First-principles data

BaAu2Al2 [I4/mmm] by DFT-r2SCAN => quadrupole coupling size (Al) 2.53 MHz, highest NQR line (Al) 0.758 MHz
tetragonal hafnium cobalt arsenide HfCo4As2 [P4_2/mnm] by DFT-r2SCAN => quadrupole coupling size (Co) 26.5 MHz, highest NQR line (Co) 5.25 MHz, field gradient Vzz (As) -2.59 ×10²¹ V/m², field gradient's asymmetry (As) 0.69, quadrupole coupling size (As) 19.4 MHz, highest NQR line (As) 10.5 MHz
trigonal Li2CrO2F [P-3m1] by r²SCAN+U => quadrupole coupling size (Cr) 1.00 MHz, highest NQR line (Cr) 0.502 MHz, field gradient Vzz (O) -1.18 ×10²¹ V/m², field gradient's asymmetry (O) 0.15, quadrupole coupling size (O) 0.733 MHz, highest NQR line (O) 0.219 MHz
tetragonal CsCuPS4 [I4/mcm] by r²SCAN+rVV10 => quadrupole coupling size (Cu) 13.9 MHz, highest NQR line (Cu) 7.04 MHz, field gradient Vzz (P) -0.55 ×10²¹ V/m², field gradient's asymmetry (P) 0.00, field gradient Vzz (S) 16.5 ×10²¹ V/m², field gradient's asymmetry (S) 0.60
monoclinic barium palladium bismuth antimonide BaPd2BiSb [P2_1/m] by r²SCAN+rVV10 => quadrupole coupling size (Bi) 479 MHz, highest NQR line (Bi) 79.8 MHz, field gradient Vzz (Sb) 4.27 ×10²¹ V/m², field gradient's asymmetry (Sb) 0.57, quadrupole coupling size (Sb) 56.1 MHz, highest NQR line (Sb) 15.9 MHz
monoclinic HfTa4Mo intermetallic [C2/m] by DFT-r2SCAN => quadrupole coupling size (Mo) 1.78 MHz, highest NQR line (Mo) 0.534 MHz
MgMnP4O12 [C2/c] by r²SCAN+U => quadrupole coupling size (Mn) 25.8 MHz, highest NQR line (Mn) 7.08 MHz
monoclinic potassium thallium indium iodide K2Tl3InI6 [C2/m] by r²SCAN+rVV10 => quadrupole coupling size (In) 0.722 MHz, highest NQR line (In) 0.119 MHz
RbKAl2Sn2 [P4mm] by DFT-r2SCAN => quadrupole coupling size (K) 1.49 MHz, highest NQR line (K) 0.745 MHz, field gradient Vzz (Al) -1.07 ×10²¹ V/m², field gradient's asymmetry (Al) 0.20, quadrupole coupling size (Al) 3.80 MHz, highest NQR line (Al) 1.13 MHz
monoclinic Cs2PaI2Br4 [C2/m] by r²SCAN+rVV10 => quadrupole coupling size (I) 208 MHz, highest NQR line (I) 60.4 MHz, field gradient Vzz (Br) 6.58 ×10²¹ V/m², field gradient's asymmetry (Br) 0.50, quadrupole coupling size (Br) 49.1 MHz, highest NQR line (Br) 25.6 MHz
orthorhombic Sr3GeCl2 [Immm] by r²SCAN+rVV10 => quadrupole coupling size (Cl) 2.40 MHz, highest NQR line (Cl) 1.23 MHz
triclinic C15H11BrO [P-1] by r²SCAN+rVV10 => quadrupole coupling size (Br) 547 MHz, highest NQR line (Br) 274 MHz
orthorhombic cesium bismuth zinc telluride CsBiZnTe3 [Cmcm] by r²SCAN+rVV10 => quadrupole coupling size (Bi) 159 MHz, highest NQR line (Bi) 26.6 MHz, field gradient Vzz (Zn) -3.08 ×10²¹ V/m², field gradient's asymmetry (Zn) 0.48, quadrupole coupling size (Zn) 9.09 MHz, highest NQR line (Zn) 2.62 MHz
ScPd7Ge2 [I4/mmm] by DFT-r2SCAN => quadrupole coupling size (Ge) 6.05 MHz, highest NQR line (Ge) 1.01 MHz
KCu2IBrCl [P21/m] by r²SCAN+rVV10 => quadrupole coupling size (Cu) 12.0 MHz, highest NQR line (Cu) 6.20 MHz, field gradient Vzz (I) 32.7 ×10²¹ V/m², field gradient's asymmetry (I) 0.24, quadrupole coupling size (I) 544 MHz, highest NQR line (I) 161 MHz
tetragonal cerium palladium copper antimonide Ce2PdCuSb4 [P-4m2] by r²SCAN+rVV10 => quadrupole coupling size (Cu) 4.34 MHz, highest NQR line (Cu) 2.17 MHz
cubic sodium bismuth oxide Na3BiO3 [I-43m] by DFT-r2SCAN => quadrupole coupling size (Bi) 459 MHz, highest NQR line (Bi) 76.5 MHz, field gradient Vzz (O) 7.94 ×10²¹ V/m², field gradient's asymmetry (O) 0.03, quadrupole coupling size (O) 4.91 MHz, highest NQR line (O) 1.47 MHz
monoclinic lithium titanium oxide Li2Ti2O5 [C2/m] by DFT-r2SCAN => quadrupole coupling size (Ti) 16.9 MHz, highest NQR line (Ti) 3.25 MHz
tetragonal lanthanum europium hydride LaEuH5 [I4_1md] by DFT-r2SCAN => quadrupole coupling size (Eu) 19.1 MHz, highest NQR line (Eu) 5.21 MHz
NaMnO4 [P21/c] by DFT-r2SCAN => quadrupole coupling size (Mn) 5.24 MHz, highest NQR line (Mn) 1.50 MHz
tetragonal hafnium vanadium ruthenium boride HfV2Ru5B2 [P4/mbm] by DFT-r2SCAN => quadrupole coupling size (V) 1.79 MHz, highest NQR line (V) 0.355 MHz, field gradient Vzz (B) 0.16 ×10²¹ V/m², field gradient's asymmetry (B) 0.38, quadrupole coupling size (B) 0.158 MHz, highest NQR line (B) 0.081 MHz
monoclinic lithium calcium cobalt fluoride LiCaCoF6 [C2/c] by r²SCAN+U => quadrupole coupling size (Ca) 1.18 MHz, highest NQR line (Ca) 0.250 MHz, field gradient Vzz (Co) 24.1 ×10²¹ V/m², field gradient's asymmetry (Co) 0.09, quadrupole coupling size (Co) 245 MHz, highest NQR line (Co) 52.4 MHz
Rb2MgU2S6 [C2/m] by r²SCAN+rVV10 => quadrupole coupling size (Mg) 2.24 MHz, highest NQR line (Mg) 0.644 MHz
triclinic C16H13BrN4O4S [P-1] by r²SCAN+rVV10 => quadrupole coupling size (Br) 555 MHz, highest NQR line (Br) 278 MHz
RbCaBiBr6 [P312] by r²SCAN+rVV10 => quadrupole coupling size (Ca) 0.067 MHz, highest NQR line (Ca) 0.014 MHz, field gradient Vzz (Bi) -0.80 ×10²¹ V/m², field gradient's asymmetry (Bi) 0.00, quadrupole coupling size (Bi) 8.17 MHz, highest NQR line (Bi) 1.36 MHz
orthorhombic La2LuSbO7 [Imma] by DFT-r2SCAN => quadrupole coupling size (Sb) 149 MHz, highest NQR line (Sb) 43.8 MHz
KLiAgPS4 [I-4] by DFT-r2SCAN => quadrupole coupling size (Li) 0.114 MHz, highest NQR line (Li) 0.057 MHz, field gradient Vzz (Ag) 9.07 ×10²¹ V/m², field gradient's asymmetry (Ag) 0.00, field gradient Vzz (P) 0.27 ×10²¹ V/m², field gradient's asymmetry (P) 0.00
orthorhombic Sc3Mg2Hf2 intermetallic [Cmmm] by DFT-r2SCAN => quadrupole coupling size (Hf) 738 MHz, highest NQR line (Hf) 148 MHz
orthorhombic strontium gallium germanide Sr3Ga2Ge2 [Immm] by DFT-r2SCAN => quadrupole coupling size (Ge) 25.1 MHz, highest NQR line (Ge) 4.02 MHz
tetragonal Ba2Au4Ge3Sb [P-4m2] by DFT-r2SCAN => quadrupole coupling size (Sb) 190 MHz, highest NQR line (Sb) 56.9 MHz
Ca3NiIn3Ge2 [P-62m] by DFT-r2SCAN => quadrupole coupling size (Ni) 19.2 MHz, highest NQR line (Ni) 9.61 MHz, field gradient Vzz (In) -9.28 ×10²¹ V/m², field gradient's asymmetry (In) 0.28, quadrupole coupling size (In) 173 MHz, highest NQR line (In) 28.7 MHz
tetragonal V2CoNiIr2Al2 [P-4m2] by DFT-r2SCAN => quadrupole coupling size (Co) 12.4 MHz, highest NQR line (Co) 2.67 MHz, field gradient Vzz (Ni) -4.77 ×10²¹ V/m², field gradient's asymmetry (Ni) 0.00, quadrupole coupling size (Ni) 18.7 MHz, highest NQR line (Ni) 9.34 MHz